We ran PET-OMat-S (machine-learned potential) on MnRu2Al5 (space group I4/mmm) and found that its G_VRH is 76.75 GPa, its aggregate Young's modulus Y (VRH) is 197.2 GPa, its highest zone-center phonon frequency of the computed cell is 416.7 cm-1, its alloy formation enthalpy from the P4/mmm parent compounds Mn3Al5 and Ru3Al5 is 16.46 meV per atom, its Poisson's ratio (Voigt–Reuss–Hill average) is 0.284 and its polycrystalline longitudinal elastic wave velocity vl is 6.577 km/s.